Calculated properties

* 2H-SnS2: revPBE+D3 unit-cell edge length a 3.655 Å, lattice parameter c 5.620 Å [expt.: a = 3.65, c = 5.89 Å (CdI2 type)]